Relaxed structures from a DFT study of these cases:
- N on O's site with added F near the interface of amorphous HfO2 on amorphous In2O3
- N on O's site near the interface of amorphous HfO2 on amorphous In2O3

They can include metastable forms and reference structures, such as a clean host or a free molecule. Learned potentials proposed many of the starting structures, and made any amorphous part.

A periodic cell (FHf40In52NO157, charge +6), relaxed in r2SCAN:
251
Lattice="11 0 0 0 11 0 0 0 26.2338" pbc="T T T"
O 7.823 3.646 0
O 10.914 9.457 0.038
Hf 7.757 8.132 0.231
In 1.937 5.548 0.349
O 5.866 9.467 0.261
Hf 5.673 5.411 0.372
O 9.553 7.178 0.362
O 0.038 4.516 0.463
O 3.965 6.391 0.524
In 9.778 0.171 0.587
O 1.093 0.735 0.558
O 7.723 0.897 0.707
O 2.719 3.627 0.99
In 0.771 2.735 1.218
O 2.718 9.489 1.213
In 5.768 0.328 1.394
In 4.408 8.258 1.37
O 3.802 1.218 1.565
O 6.529 7.188 1.663
O 8.65 9.421 1.654
O 9.913 1.922 1.818
In 10.663 8.402 1.931
In 7.952 2.861 2.044
O 5.543 4.591 2.159
O 1.368 6.908 2.153
In 2.164 0.128 2.454
O 6.121 2.007 2.635
In 4.171 3.026 2.686
O 0.982 5.569 2.779
O 8.155 4.719 3.105
O 0.267 10.169 3.111
O 1.431 2.062 3.203
O 5.651 10.143 3.22
O 4.286 7.521 3.404
In 7.529 9.155 3.352
In 6.417 5.989 3.473
In 10.006 5.487 3.571
O 9.846 7.576 3.701
In 10.343 1.467 3.838
In 2.551 6.505 4.037
O 8.323 2.018 4.072
O 3.429 4.524 4.14
O 10.518 3.59 4.397
In 6.372 0.972 4.525
O 2.733 10.589 4.471
O 4.329 2.051 4.612
O 7.082 7.608 4.577
In 1.575 3.641 4.7
In 4.318 9.124 4.83
O 7.904 10.451 4.92
In 0.859 9.704 5.142
In 8.292 3.651 5.409
O 6.379 5.057 5.404
O 2.258 8.113 5.389
O 1.304 5.604 5.616
O 10.705 0.552 5.654
O 9.25 5.542 5.68
In 8.914 7.578 5.694
In 4.797 3.75 5.798
In 3.22 0.918 6.084
O 6.696 2.448 6.126
O 5.156 10.761 6.118
O 1.796 2.625 6.477
O 10.35 8.94 6.466
O 4.617 7.976 6.635
In 8.968 10.633 6.633
In 6.015 6.41 7.044
In 10.745 5.027 7.071
In 2.635 6.812 7.142
O 7.556 7.949 7.237
O 9.63 3.145 7.277
O 4.178 5.248 7.262
O 4.215 2.37 7.383
O 1.886 10.913 7.444
In 0.296 1.562 7.517
In 6.006 1.376 7.737
In 5.742 9.391 7.837
O 7.407 10.811 8.09
O 1.547 5.102 8.196
O 10.093 6.657 8.314
O 10.093 0.053 8.383
In 2.856 3.563 8.402
O 7.272 5.251 8.525
In 0.154 9.098 8.55
O 1.715 7.732 8.78
O 4.698 0.006 8.912
In 8.197 7.185 9.128
O 5.87 7.77 9.148
In 8.594 3.448 9.191
O 1.439 2.139 9.312
In 2.632 0.314 9.446
O 6.634 2.495 9.418
O 10.311 4.328 9.843
In 0.585 6.054 9.787
O 9.417 8.841 9.873
In 5.925 4.62 9.991
In 8.622 10.825 10.026
O 4.05 3.793 10.092
O 1.137 10.112 10.228
O 9.226 1.824 10.593
In 5.564 1.031 10.676
O 6.605 10.181 10.892
In 0.283 2.871 11.027
O 3.596 1.025 11.201
In 5.752 8.166 11.16
O 7.545 4.349 11.321
O 7.665 7.218 11.28
O 1.467 4.771 11.393
O 5.186 6.063 11.397
O 0.211 7.157 11.524
In 3.469 4.937 11.742
In 1.35 8.924 11.806
O 3.291 7.819 12.004
In 9.349 8.2 12.027
O 8.851 10.286 12.215
In 8.252 2.696 12.351
O 6.511 1.5 12.47
O 1.052 1.784 12.738
O 10.165 3.692 12.782
In 7.364 5.758 12.886
In 3.129 1.941 12.951
In 0.037 5.543 13.034
F 2.545 10.14 13.026
In 6.934 10.576 13.121
O 4.269 3.693 13.23
N 3.362 7.455 13.21
O 5.683 8.9 13.207
O 10.981 8.926 13.394
O 2.743 6.396 13.451
O 9.184 6.674 13.536
In 10.089 10.787 13.797
O 9.22 1.668 13.959
O 7.257 3.777 14.201
O 1.471 4.117 14.229
O 5.638 6.119 14.187
Hf 0.174 2.649 14.512
O 3.745 1.052 14.711
Hf 5.345 4.206 14.915
O 0.498 6.37 14.947
Hf 4.998 8.007 14.891
O 8.922 9.368 14.927
O 0.492 0.562 15.105
In 2.292 10.57 15.064
O 6.984 0.399 15.166
Hf 10.46 8.042 15.388
Hf 8.042 2.343 15.584
O 9.75 3.694 15.616
Hf 2.223 5.457 15.594
O 1.337 8.783 15.594
O 3.592 3.959 15.941
O 6.622 8.287 15.897
O 4.051 9.635 15.867
O 3.48 7.05 16.066
Hf 5.076 0.637 16.216
O 5.986 2.593 16.261
O 9.259 0.95 16.494
O 1.028 2.416 16.537
O 9.219 6.644 16.598
O 6.074 5.321 16.676
Hf 8.193 10.242 16.651
O 10.271 9.623 17.143
Hf 7.256 7.008 17.241
Hf 9.496 4.711 17.322
Hf 2.465 8.466 17.251
Hf 0.182 0.726 17.406
O 1.729 5.024 17.419
O 6.157 10.453 17.433
O 8.146 3.197 17.485
O 1.825 10.452 17.575
O 3.846 1.198 17.672
Hf 2.647 3.064 17.683
O 0.846 7.465 18.01
Hf 6.387 3.968 18.094
O 8.201 8.603 18.055
O 4.486 3.541 18.524
O 7.836 5.458 18.524
O 8.194 10.895 18.737
O 10.695 4.428 18.813
O 1.597 1.611 18.924
Hf 10.209 8.481 18.931
O 10.195 1.551 19.035
O 6.116 7.626 19.012
O 3.281 9.039 19.02
Hf 6.657 9.666 19.203
Hf 3.049 0.125 19.341
Hf 1.325 5.801 19.391
O 2.22 3.858 19.626
O 3.227 6.331 19.566
O 9.114 7.193 20.014
Hf 0.313 2.905 20.131
O 4.991 10.466 20.08
O 6.169 4.457 20.193
O 10.491 9.938 20.207
Hf 8.979 0.653 20.412
Hf 7.241 6.353 20.429
Hf 4.19 3.618 20.526
O 0.545 7.513 20.527
Hf 4.047 7.802 20.476
O 3.848 1.641 20.692
O 7.221 1.807 20.654
O 7.31 10.183 21.091
O 0.399 4.921 21.168
O 1.995 10.735 21.151
O 9.648 2.481 21.352
O 8.577 5.069 21.352
O 5.566 6.989 21.444
Hf 5.713 0.727 21.619
Hf 0.893 9.139 21.764
Hf 7.505 3.476 21.877
Hf 9.997 6.5 21.89
O 1.192 2.454 21.958
O 3.288 4.694 21.955
O 2.798 8.11 21.977
O 7.912 7.494 22.143
O 5.417 2.81 22.251
O 9.391 0.113 22.382
O 10.086 8.51 22.665
Hf 2.514 1.037 22.832
O 4.281 10.919 22.765
Hf 8.161 9.55 22.907
Hf 1.412 4.402 22.982
O 6.468 4.9 23.049
O 0.805 6.47 23.123
Hf 10.287 1.76 23.289
Hf 6.435 6.896 23.45
O 6.838 0.376 23.499
O 8.29 2.893 23.596
Hf 4.51 4.369 23.591
O 6.234 8.907 23.646
O 0.846 0.551 23.764
O 3.039 2.796 23.811
O 1.221 9.014 23.845
O 4.536 6.446 23.857
O 10.89 3.61 24.024
O 9.425 6.229 23.988
Hf 2.647 7.307 23.965
O 2.558 5.197 24.497
Hf 5.051 10.303 24.562
Hf 10.524 7.85 24.739
O 8.651 9 24.834
O 3.146 0.389 24.905
O 3.584 8.876 24.944
O 9.384 1.129 25.011
Hf 7.445 1.784 25.095
In 9.466 4.623 25.31
O 6.909 6.563 25.421
O 5.045 3.874 25.49
O 5.506 1.123 25.571
O 1.344 7.333 25.636
Hf 1.845 10.012 25.613
In 3.618 2.214 25.854

A periodic cell (FHf40In52NO157, charge +6), relaxed in r2SCAN:
251
Lattice="11 0 0 0 11 0 0 0 26.2338" pbc="T T T"
O 7.79 3.659 0.016
O 10.904 9.447 0.052
Hf 7.745 8.122 0.237
O 5.857 9.455 0.277
Hf 5.692 5.378 0.37
In 1.932 5.528 0.352
O 9.541 7.17 0.379
O 0.023 4.499 0.462
O 3.973 6.354 0.52
In 9.76 0.159 0.592
O 1.084 0.721 0.564
O 7.707 0.893 0.71
O 2.709 3.61 0.994
In 0.758 2.719 1.215
O 2.71 9.468 1.236
In 5.757 0.314 1.406
In 4.397 8.227 1.353
O 3.793 1.203 1.573
O 6.527 7.164 1.662
O 8.639 9.414 1.664
O 9.901 1.91 1.824
In 10.654 8.392 1.937
In 7.939 2.849 2.049
O 5.546 4.569 2.162
O 1.368 6.899 2.163
In 2.157 0.119 2.462
O 6.114 1.99 2.646
In 4.168 3.012 2.688
O 0.98 5.547 2.764
O 8.153 4.705 3.11
O 0.259 10.161 3.113
O 1.421 2.052 3.202
O 5.644 10.141 3.241
O 4.291 7.509 3.402
In 7.518 9.15 3.36
In 6.411 5.978 3.47
In 10.005 5.473 3.562
O 9.861 7.564 3.712
In 10.336 1.46 3.843
In 2.553 6.495 4.025
O 8.316 2.007 4.08
O 3.431 4.514 4.136
O 10.517 3.582 4.408
In 6.366 0.961 4.538
O 2.725 10.581 4.48
O 4.321 2.039 4.618
O 7.086 7.593 4.575
In 1.579 3.628 4.691
In 4.314 9.115 4.83
O 7.899 10.441 4.929
In 0.851 9.688 5.132
In 8.281 3.646 5.404
O 6.374 5.045 5.399
O 2.262 8.104 5.381
O 1.305 5.598 5.596
O 10.706 0.542 5.655
O 9.24 5.533 5.668
In 8.92 7.571 5.692
In 4.793 3.738 5.798
In 3.215 0.904 6.094
O 6.692 2.441 6.135
O 5.147 10.749 6.132
O 1.8 2.615 6.47
O 10.354 8.935 6.471
O 4.617 7.97 6.643
In 8.968 10.627 6.637
In 10.748 5.014 7.035
In 6.019 6.405 7.03
In 2.638 6.806 7.129
O 7.555 7.947 7.224
O 9.636 3.139 7.276
O 4.181 5.243 7.257
O 4.213 2.359 7.387
In 0.298 1.562 7.512
O 1.88 10.901 7.465
In 6.008 1.381 7.758
In 5.74 9.392 7.841
O 7.406 10.808 8.091
O 1.549 5.091 8.168
O 10.08 6.619 8.293
O 10.09 0.064 8.386
In 2.866 3.564 8.402
O 7.28 5.247 8.513
In 0.191 9.141 8.534
O 1.709 7.726 8.762
O 4.702 0.015 8.936
In 8.201 7.18 9.111
In 8.611 3.448 9.187
O 5.904 7.781 9.158
O 1.446 2.14 9.304
O 6.655 2.491 9.435
In 2.645 0.333 9.464
In 0.585 6.042 9.747
O 9.425 8.845 9.844
O 10.32 4.316 9.871
In 5.953 4.618 9.993
In 8.608 10.828 10.026
O 4.086 3.765 10.078
O 1.153 10.118 10.23
O 9.235 1.816 10.592
In 5.548 1.051 10.708
O 6.607 10.197 10.898
In 0.284 2.829 11.023
O 3.581 1.038 11.242
In 5.776 8.165 11.17
O 7.572 4.361 11.33
O 7.693 7.205 11.296
O 1.504 4.736 11.35
O 5.195 6.062 11.371
O 0.24 7.137 11.488
In 3.504 4.904 11.726
In 1.391 8.91 11.785
O 3.309 7.789 11.98
In 9.383 8.214 11.961
O 8.846 10.28 12.231
In 8.266 2.694 12.347
O 6.52 1.511 12.488
O 1.012 1.728 12.731
O 10.177 3.691 12.784
In 0.125 5.494 12.941
In 7.409 5.761 12.909
In 3.083 1.956 13.001
F 2.554 10.082 13.07
In 6.938 10.585 13.133
O 4.302 3.672 13.222
N 3.385 7.423 13.186
O 5.691 8.903 13.204
O 10.979 8.919 13.321
O 2.786 6.352 13.423
O 9.252 6.733 13.557
In 10.112 10.777 13.801
O 9.22 1.662 13.954
O 7.291 3.811 14.192
O 1.554 4.029 14.182
O 5.656 6.118 14.168
Hf 0.177 2.642 14.527
O 3.717 1.034 14.734
Hf 5.369 4.205 14.902
O 0.556 6.274 14.85
Hf 4.991 8.005 14.884
O 8.997 9.386 15.013
O 0.485 0.573 15.117
In 2.257 10.539 15.105
O 6.997 0.397 15.18
Hf 10.378 7.859 15.196
Hf 8.045 2.351 15.572
O 9.76 3.704 15.614
Hf 2.26 5.406 15.58
O 1.181 8.75 15.616
O 4.042 9.617 15.846
O 3.626 3.937 15.939
O 6.623 8.265 15.876
O 3.441 7.052 16.03
Hf 5.078 0.624 16.211
O 5.995 2.593 16.238
O 9.266 1.011 16.504
O 1.048 2.455 16.527
O 9.217 6.613 16.54
O 6.083 5.33 16.666
Hf 8.24 10.287 16.703
Hf 7.262 7.015 17.234
Hf 2.389 8.446 17.221
Hf 9.498 4.7 17.33
Hf 0.179 0.741 17.43
O 1.766 5.045 17.419
O 10.273 9.835 17.374
O 6.151 10.43 17.437
O 8.141 3.203 17.482
O 1.874 10.478 17.488
O 3.881 1.204 17.689
Hf 2.656 3.055 17.688
O 8.233 8.608 18.041
Hf 6.389 3.982 18.089
O 0.812 7.456 18.055
O 4.49 3.563 18.52
O 7.849 5.465 18.521
O 10.713 4.423 18.809
O 8.144 10.929 18.771
O 1.601 1.592 18.924
O 6.137 7.612 18.985
Hf 10.214 8.514 18.972
O 3.198 9.022 18.996
O 10.191 1.553 19.064
Hf 6.653 9.647 19.205
Hf 3.052 0.105 19.319
Hf 1.336 5.811 19.407
O 2.225 3.848 19.625
O 3.221 6.355 19.616
O 9.098 7.211 20.032
Hf 0.315 2.907 20.139
O 4.955 10.341 20.124
O 6.175 4.455 20.194
O 10.466 9.947 20.297
Hf 8.972 0.654 20.44
Hf 7.238 6.356 20.432
Hf 4.2 3.604 20.524
Hf 4.032 7.865 20.492
O 3.901 1.611 20.645
O 0.538 7.526 20.565
O 7.211 1.802 20.682
O 7.296 10.177 21.105
O 2.004 10.736 21.148
O 0.396 4.922 21.171
O 9.646 2.483 21.372
O 8.575 5.069 21.356
O 5.564 7.029 21.428
Hf 5.707 0.7 21.621
Hf 0.882 9.155 21.795
Hf 7.497 3.478 21.886
Hf 9.991 6.505 21.899
O 1.2 2.452 21.957
O 3.28 4.664 21.955
O 2.794 8.13 22.004
O 7.907 7.486 22.164
O 5.405 2.803 22.26
O 9.351 0.126 22.42
O 10.077 8.51 22.697
Hf 2.499 1.027 22.838
O 4.271 10.922 22.78
Hf 8.152 9.541 22.923
Hf 1.406 4.398 22.984
O 6.451 4.907 23.036
O 0.804 6.463 23.133
Hf 10.275 1.759 23.302
Hf 6.408 6.9 23.445
O 6.819 0.38 23.515
O 8.276 2.912 23.619
Hf 4.498 4.357 23.589
O 0.826 0.529 23.742
O 6.224 8.91 23.658
O 3.029 2.78 23.822
O 4.513 6.439 23.835
O 1.214 9.004 23.873
O 10.89 3.602 24.029
O 9.428 6.22 24.003
Hf 2.634 7.298 23.976
O 2.552 5.185 24.502
Hf 5.036 10.299 24.574
Hf 10.514 7.84 24.756
O 3.123 0.372 24.914
O 8.642 9.003 24.854
O 9.375 1.15 25.032
O 3.583 8.858 24.971
Hf 7.424 1.782 25.1
In 9.45 4.603 25.307
O 6.894 6.562 25.413
O 5.043 3.854 25.485
O 5.489 1.111 25.587
Hf 1.84 9.99 25.64
O 1.336 7.319 25.655
In 3.605 2.201 25.858

A periodic cell (FHf40In52NO157, charge +4), relaxed in HSE06:
251
Lattice="11 0 0 0 11 0 0 0 26.2338" pbc="T T T"
O 10.904 9.504 0.047
Hf 7.732 8.14 0.293
O 5.784 9.466 0.3
O 10.985 4.537 0.442
Hf 5.545 5.537 0.368
O 9.527 7.214 0.371
O 1.058 0.859 0.543
O 3.845 6.487 0.5
In 9.823 0.226 0.636
O 7.737 0.842 0.722
In 1.753 5.703 0.737
O 2.726 3.701 0.982
O 2.759 9.746 1.096
In 5.724 0.365 1.393
In 0.781 2.871 1.366
In 4.207 8.322 1.402
O 3.787 1.313 1.576
O 6.507 7.139 1.635
O 8.641 9.376 1.723
O 9.923 1.962 1.871
In 7.965 2.845 2.029
In 10.725 8.384 1.959
O 5.543 4.645 2.122
O 1.533 7.346 2.121
In 2.129 0.193 2.447
O 6.115 2.057 2.596
In 4.181 3.103 2.685
O 1.039 4.862 2.888
O 8.254 4.674 3.103
O 0.208 10.234 3.108
O 5.63 10.236 3.241
O 1.381 2.005 3.27
In 6.543 5.944 3.427
O 4.201 7.603 3.383
In 7.46 9.237 3.377
In 10.155 5.366 3.583
In 2.346 6.519 3.842
O 10.031 7.458 3.755
In 10.318 1.442 3.893
O 8.281 1.962 4.047
O 3.472 4.562 4.174
In 6.337 1.004 4.51
O 7.172 7.587 4.481
O 2.68 10.597 4.476
O 4.343 2.061 4.598
In 1.565 3.667 4.637
O 10.437 3.458 4.704
In 4.212 9.11 4.837
O 7.84 10.455 4.984
In 0.81 9.652 5.076
In 8.306 3.611 5.377
O 6.37 5.069 5.372
O 2.218 8.096 5.355
O 1.27 5.623 5.607
In 8.952 7.531 5.633
O 10.686 0.492 5.689
O 9.213 5.504 5.673
In 4.773 3.788 5.765
In 3.198 0.945 6.055
O 6.7 2.466 6.118
O 5.104 10.771 6.127
O 1.798 2.629 6.443
O 10.341 8.911 6.472
O 4.62 7.992 6.618
In 8.966 10.584 6.65
In 10.727 4.962 6.997
In 6 6.418 6.989
In 2.566 6.763 7.044
O 4.152 5.274 7.249
O 7.561 7.915 7.168
O 4.221 2.397 7.357
O 9.65 3.107 7.396
In 0.303 1.558 7.499
O 1.91 10.962 7.49
In 6.002 1.39 7.711
In 5.728 9.412 7.789
O 7.403 10.813 8.088
O 1.482 5.039 8.19
O 10.03 6.529 8.302
O 10.105 0.037 8.393
In 2.849 3.566 8.362
O 7.229 5.259 8.526
In 0.205 9.148 8.53
O 1.647 7.677 8.69
O 4.72 0.033 8.916
In 8.187 7.187 9.066
O 5.918 7.84 9.131
In 8.6 3.449 9.218
O 1.438 2.151 9.324
O 6.641 2.49 9.405
In 2.659 0.353 9.454
In 0.526 6.034 9.745
O 9.438 8.823 9.852
O 10.233 4.35 10.026
In 5.91 4.62 9.97
In 8.63 10.8 10.014
O 4.042 3.801 10.056
O 1.223 10.073 10.221
O 9.216 1.789 10.612
In 5.599 1.032 10.655
O 6.625 10.186 10.898
In 0.303 2.876 11.037
In 5.783 8.162 11.136
O 3.642 1.03 11.207
O 5.146 6.081 11.342
O 7.668 7.196 11.252
O 7.476 4.308 11.354
O 1.471 4.781 11.397
O 0.217 7.149 11.502
In 3.47 4.917 11.708
In 1.323 8.914 11.814
O 3.274 7.834 12.021
In 9.352 8.161 11.998
O 8.848 10.227 12.242
In 8.268 2.678 12.348
O 6.527 1.483 12.463
O 1.103 1.817 12.733
O 10.173 3.663 12.819
In 7.367 5.746 12.859
In 3.167 1.928 12.95
In 0.035 5.523 13.006
F 2.522 10.127 13.036
In 6.927 10.566 13.099
O 4.261 3.697 13.222
N 3.373 7.438 13.193
O 5.696 8.885 13.197
O 2.77 6.39 13.436
O 10.975 8.902 13.406
O 9.18 6.625 13.481
In 10.055 10.739 13.839
O 9.228 1.635 13.955
O 7.262 3.749 14.21
O 1.46 4.114 14.249
O 5.66 6.102 14.16
Hf 0.182 2.626 14.503
O 3.755 1.027 14.706
Hf 5.359 4.199 14.905
O 0.511 6.376 14.906
Hf 5.01 7.986 14.885
O 8.948 9.323 14.982
O 0.501 0.532 15.082
In 2.302 10.557 15.07
O 7 0.374 15.162
Hf 10.497 8.026 15.42
Hf 8.045 2.322 15.575
O 9.753 3.656 15.629
Hf 2.221 5.45 15.585
O 1.359 8.779 15.621
O 3.606 3.969 15.938
O 6.617 8.24 15.9
O 4.061 9.621 15.856
O 3.485 7.047 16.058
Hf 5.084 0.616 16.218
O 5.984 2.572 16.246
O 9.277 0.94 16.492
O 1.053 2.379 16.523
O 9.244 6.619 16.611
O 6.094 5.307 16.663
Hf 8.211 10.241 16.676
O 10.295 9.641 17.185
Hf 9.487 4.681 17.323
Hf 7.278 6.996 17.26
Hf 2.485 8.455 17.279
Hf 0.196 0.708 17.417
O 1.721 5.009 17.401
O 6.17 10.43 17.422
O 8.128 3.175 17.478
O 1.844 10.429 17.603
O 3.85 1.18 17.661
Hf 2.653 3.055 17.676
O 0.845 7.462 18.003
O 8.221 8.606 18.044
Hf 6.382 3.959 18.088
O 4.492 3.504 18.528
O 7.838 5.432 18.522
O 8.178 10.895 18.745
O 10.699 4.399 18.792
O 1.611 1.605 18.915
O 10.214 1.52 19.039
O 6.162 7.609 19.001
Hf 10.212 8.471 18.959
O 3.331 9.036 19.036
Hf 6.653 9.657 19.209
Hf 3.058 0.121 19.362
Hf 1.306 5.782 19.386
O 3.192 6.356 19.534
O 2.225 3.854 19.605
O 9.093 7.186 20.017
Hf 0.323 2.891 20.137
O 5.019 10.522 20.058
O 6.16 4.455 20.175
O 10.474 9.929 20.228
Hf 8.983 0.64 20.425
Hf 4.198 3.599 20.535
Hf 7.229 6.347 20.451
O 0.527 7.515 20.518
Hf 3.981 7.784 20.532
O 3.808 1.631 20.733
O 7.232 1.804 20.669
O 0.395 4.905 21.136
O 7.313 10.175 21.088
O 1.994 10.7 21.147
O 9.672 2.446 21.347
O 8.571 5.057 21.354
O 5.546 7.021 21.431
Hf 5.731 0.721 21.643
Hf 0.874 9.123 21.807
O 1.203 2.444 21.946
Hf 7.484 3.476 21.892
O 3.3 4.706 21.911
Hf 9.986 6.489 21.913
O 2.747 8.092 22.019
O 5.418 2.805 22.233
O 7.889 7.484 22.151
O 9.387 0.097 22.387
O 10.056 8.494 22.67
Hf 2.553 1.061 22.809
O 4.285 10.908 22.759
Hf 8.137 9.55 22.928
Hf 1.42 4.407 22.984
O 6.434 4.931 22.996
O 0.803 6.451 23.072
Hf 10.289 1.741 23.296
O 6.833 0.361 23.491
Hf 6.415 6.914 23.471
O 8.279 2.844 23.574
Hf 4.47 4.412 23.604
O 6.193 8.92 23.635
O 0.878 0.53 23.749
O 3.042 2.822 23.779
O 4.525 6.48 23.896
O 1.155 8.99 23.884
O 10.873 3.598 23.979
O 9.422 6.216 23.99
Hf 2.581 7.274 24.057
O 2.571 5.191 24.441
Hf 5.014 10.298 24.595
Hf 10.47 7.865 24.785
O 8.588 8.98 24.841
O 3.164 0.485 24.87
O 3.498 8.938 24.926
O 9.4 1.087 25.005
Hf 7.468 1.755 25.122
In 9.481 4.601 25.287
O 6.882 6.576 25.421
O 5.056 3.925 25.482
O 5.514 1.132 25.579
O 1.232 7.214 25.617
Hf 1.782 10.17 25.551
In 3.608 2.293 25.87
O 7.911 3.546 26.2

A periodic cell (FHf40In52NO157, charge +3, net moment 1 μB), relaxed in HSE06:
251
Lattice="11 0 0 0 11 0 0 0 26.2338" pbc="T T T"
O 10.886 9.505 0.06
Hf 7.716 8.139 0.294
O 5.773 9.463 0.318
O 10.985 4.522 0.407
Hf 5.565 5.513 0.371
O 9.512 7.216 0.379
O 3.86 6.459 0.501
In 9.809 0.229 0.649
O 1.041 0.854 0.561
O 7.719 0.851 0.732
In 1.756 5.681 0.686
O 2.719 3.689 0.99
O 2.741 9.722 1.12
In 5.711 0.356 1.411
In 0.761 2.881 1.392
In 4.203 8.302 1.388
O 3.771 1.3 1.592
O 6.512 7.119 1.639
O 8.62 9.377 1.728
O 9.902 1.963 1.893
In 7.944 2.847 2.042
In 10.712 8.363 1.958
O 5.55 4.624 2.131
O 1.509 7.293 2.105
In 2.111 0.184 2.459
O 6.102 2.042 2.619
In 4.176 3.092 2.692
O 1.002 4.802 2.87
O 8.258 4.676 3.091
O 0.2 10.205 3.101
O 1.356 1.984 3.285
O 5.62 10.229 3.263
In 6.55 5.932 3.433
O 4.191 7.597 3.373
In 7.454 9.231 3.389
In 10.152 5.361 3.605
In 2.343 6.497 3.818
O 10.024 7.458 3.767
In 10.294 1.452 3.916
O 8.259 1.974 4.072
O 3.46 4.553 4.164
In 6.319 0.992 4.537
O 7.165 7.58 4.49
O 2.664 10.588 4.49
O 4.323 2.05 4.614
In 1.559 3.649 4.636
O 10.426 3.454 4.751
In 4.201 9.101 4.837
O 7.837 10.454 4.99
In 0.788 9.631 5.064
O 2.209 8.082 5.33
In 8.277 3.603 5.416
O 6.362 5.048 5.373
O 1.239 5.621 5.558
O 10.678 0.478 5.689
O 9.184 5.502 5.662
In 8.942 7.528 5.654
In 4.758 3.77 5.776
In 3.18 0.925 6.08
O 6.67 2.449 6.146
O 5.08 10.76 6.149
O 1.793 2.602 6.43
O 10.333 8.91 6.48
O 4.608 7.984 6.617
In 8.956 10.579 6.665
In 10.708 4.931 6.965
In 5.984 6.405 6.998
In 2.552 6.752 7.01
O 4.136 5.269 7.215
O 7.536 7.913 7.177
O 4.2 2.386 7.387
O 9.614 3.096 7.396
In 0.297 1.566 7.497
O 1.883 10.929 7.522
In 5.984 1.386 7.756
In 5.702 9.401 7.819
O 1.483 5.025 8.12
O 7.386 10.805 8.09
O 10.002 6.47 8.28
O 10.095 0.069 8.392
In 2.864 3.582 8.407
O 7.22 5.255 8.509
In 0.268 9.219 8.52
O 1.635 7.67 8.646
O 4.707 0.026 8.957
In 8.187 7.181 9.057
O 5.876 7.824 9.157
O 1.451 2.15 9.306
In 8.62 3.451 9.254
O 6.633 2.479 9.445
In 2.659 0.364 9.498
In 0.547 6.012 9.685
O 9.455 8.844 9.778
O 10.302 4.312 9.999
In 5.96 4.598 9.998
In 8.615 10.811 10.016
O 4.043 3.955 10.06
O 1.252 10.053 10.246
O 9.232 1.787 10.612
In 5.588 1.024 10.72
O 6.638 10.191 10.899
In 0.33 2.834 11.036
O 3.624 1.146 11.223
O 7.724 7.238 11.225
In 5.751 8.152 11.169
O 7.61 4.318 11.306
O 1.552 4.737 11.34
O 0.251 7.105 11.434
O 5.371 6.019 11.471
In 3.548 5.018 11.793
In 1.508 8.806 11.782
O 3.354 7.773 11.921
In 9.436 8.2 11.872
O 8.878 10.239 12.236
In 8.306 2.683 12.364
O 6.576 1.476 12.487
O 1.046 1.736 12.716
O 10.212 3.682 12.822
In 7.358 5.791 12.801
In 0.192 5.471 12.879
In 3.104 1.994 13.012
F 2.519 10.161 13.037
In 6.984 10.561 13.127
O 4.354 3.666 13.207
N 3.397 7.485 13.23
O 5.743 8.9 13.196
O 0.01 8.883 13.266
O 2.867 6.297 13.446
O 9.242 6.739 13.486
In 10.151 10.733 13.794
O 9.25 1.621 13.951
O 7.312 3.768 14.179
O 1.613 3.978 14.168
O 5.734 6.102 14.203
Hf 0.198 2.63 14.514
O 3.715 1.03 14.731
O 0.517 6.179 14.841
Hf 4.971 7.982 14.844
Hf 5.408 4.195 14.883
O 0.507 0.559 15.096
Hf 10.347 7.777 15.076
O 9.053 9.384 15.053
In 2.263 10.505 15.078
O 7.019 0.377 15.185
Hf 2.293 5.414 15.508
Hf 8.058 2.33 15.558
O 9.771 3.669 15.616
O 1.133 8.718 15.613
O 4.046 9.62 15.816
O 3.657 3.953 15.928
O 6.6 8.252 15.871
O 3.438 7.072 16.044
Hf 5.08 0.605 16.199
O 6.009 2.575 16.227
O 9.287 1.015 16.509
O 1.073 2.455 16.51
O 9.194 6.59 16.49
O 6.094 5.316 16.674
Hf 8.272 10.29 16.724
Hf 7.258 7.013 17.212
Hf 2.352 8.44 17.208
Hf 9.496 4.694 17.304
Hf 0.198 0.753 17.428
O 1.807 5.065 17.383
O 6.162 10.423 17.436
O 8.141 3.201 17.466
O 10.281 9.893 17.465
O 1.884 10.482 17.457
O 3.899 1.189 17.684
Hf 2.67 3.086 17.657
O 8.249 8.605 18.026
Hf 6.398 3.976 18.085
O 0.792 7.456 18.071
O 4.507 3.535 18.523
O 7.857 5.462 18.514
O 10.731 4.415 18.763
O 8.13 10.932 18.785
O 1.617 1.601 18.906
O 6.167 7.607 18.968
Hf 10.209 8.521 18.998
O 3.174 9.03 18.987
O 10.209 1.546 19.07
Hf 6.65 9.637 19.199
Hf 3.051 0.108 19.306
Hf 1.338 5.811 19.387
O 2.237 3.857 19.596
O 3.195 6.403 19.623
O 9.073 7.221 20.043
Hf 0.325 2.914 20.131
O 4.949 10.307 20.134
O 6.171 4.458 20.181
O 10.444 9.95 20.333
Hf 8.98 0.652 20.447
Hf 7.223 6.363 20.435
Hf 4.209 3.587 20.525
Hf 3.985 7.91 20.528
O 0.511 7.542 20.567
O 3.898 1.591 20.652
O 7.214 1.804 20.698
O 0.389 4.918 21.131
O 7.291 10.182 21.101
O 1.996 10.727 21.144
O 9.67 2.463 21.367
O 8.559 5.072 21.361
O 5.543 7.069 21.408
Hf 5.718 0.686 21.636
Hf 0.862 9.157 21.823
O 1.222 2.458 21.933
Hf 7.466 3.488 21.897
O 3.284 4.664 21.919
Hf 9.979 6.509 21.909
O 2.755 8.145 22.035
O 5.398 2.805 22.244
O 7.879 7.491 22.17
O 9.336 0.125 22.429
O 10.043 8.507 22.705
Hf 2.524 1.06 22.816
O 4.266 10.931 22.781
Hf 8.122 9.55 22.937
Hf 1.411 4.416 22.976
O 6.413 4.938 23
O 0.805 6.459 23.071
Hf 10.267 1.753 23.309
O 6.802 0.373 23.509
Hf 6.377 6.926 23.452
O 8.258 2.868 23.594
Hf 4.455 4.4 23.601
O 6.176 8.932 23.648
O 0.851 0.532 23.738
O 3.027 2.812 23.802
O 4.491 6.478 23.859
O 1.148 9.003 23.9
O 10.863 3.605 23.967
O 9.429 6.221 24.001
Hf 2.568 7.283 24.041
O 2.551 5.193 24.455
Hf 4.997 10.309 24.605
Hf 10.457 7.872 24.791
O 3.135 0.473 24.89
O 3.495 8.93 24.947
O 8.575 8.997 24.858
O 9.384 1.12 25.032
Hf 7.444 1.764 25.129
In 9.46 4.592 25.275
O 6.855 6.59 25.408
O 5.047 3.915 25.482
O 5.492 1.13 25.602
O 1.229 7.234 25.619
Hf 1.773 10.149 25.579
In 3.587 2.285 25.877
O 7.877 3.566 26.215
